Simulation summary

Crystal & Space group & Theory & Remark & Net moment [μB per atom] \\
\hline
Ni3Ti-type HfPt$_{3}$ & - & DFT-r2SCAN & - & 0.00 \\
rhombohedral ErBiO$_{3}$ & R3c & DFT-HSE06 & 4f moments left out & 0.00 \\
orthorhombic KEr$_{4}$Ge$_{4}$ & Pnma & DFT-r2SCAN & 4f moments left out & 0.00 \\
orthorhombic BaMg$_{2}$Ag$_{3}$ & Cmcm & DFT-r2SCAN & - & 0.00 \\